DFT results

(010) beta-sodium aluminum dioxide surface by DFT-r2SCAN → surface energy 1.60 J/m2
(21-34) BiInTe2 surface [R-3m] by DFT-r2SCAN → surface energy 0.27 J/m2
Ga4AsP3 [P-43m], (110) surface by DFT-r2SCAN → surface energy 0.86 J/m2
(30-31) LaCo2Ga9 surface [P6/mmm], spin-restricted by DFT-PBEsol → surface energy 1.06 J/m2
(01-15) CuPt-type InGaAs2 surface by DFT-r2SCAN → surface energy 0.79 J/m2
(01-12) Al2(CN2)3 surface [R-3c] by r2SCAN+rVV10 → surface energy 0.69 J/m2
(210) LaMg4Ag2 surface [P4_2/mnm] by DFT-r2SCAN → surface energy 0.93 J/m2
(511) ferroelectric strontium bismuth niobium oxide surface by r2SCAN+rVV10 → surface energy 1.12 J/m2
(13-3) MgZn2Se3 surface [Cc] by DFT-r2SCAN → surface energy 0.46 J/m2
(10-3) RbBiSiS4 surface [P2_1/c] by DFT-r2SCAN (remark: perhaps lowered by a distortion) → surface energy 0.19 J/m2
(101) Lu3Se2S2 surface [C2/m] by r2SCAN+rVV10 → surface energy 0.76 J/m2
(310) magnesium scandium selenide spinel surface by r2SCAN+rVV10 → surface energy 0.77 J/m2
(20-23) ZrAuGa surface [P-6m2] by DFT-r2SCAN → surface energy 1.73 J/m2
(100) Li2CaSiS4 surface [I-42m] by DFT-r2SCAN → surface energy 0.42 J/m2
AgCdInSe3 [Cm], (001) surface by r2SCAN+rVV10 → surface energy 0.50 J/m2
Sc2Pt [Pnma], (001) surface by DFT-r2SCAN → surface energy 1.36 J/m2
(101) BiInS3 surface [P2_1/m] by r2SCAN+rVV10 → surface energy 0.39 J/m2
(11-23) MnFeAl surface [P6_3/mmc] by DFT-r2SCAN (remark: perhaps lowered by a distortion) → surface energy 1.94 J/m2
WFeB [Pnma], (112) surface by DFT-r2SCAN → surface energy 3.18 J/m2
diphosphorus trisulfide (P2S3) [Pnma], (013)-oriented surface by r2SCAN+rVV10 (remark: perhaps lowered by a distortion) → surface energy 0.19 J/m2
(100) gamma-dicalcium germanate surface by DFT-r2SCAN → surface energy 0.98 J/m2
(102) SrMgSi surface [Pnma] by DFT-r2SCAN → surface energy 0.83 J/m2
Sc3SiS2 [Immm], (103) surface by DFT-PBEsol → surface energy 0.78 J/m2
(001) LiHfAu4 surface [C2/m] by DFT-r2SCAN → surface energy 0.93 J/m2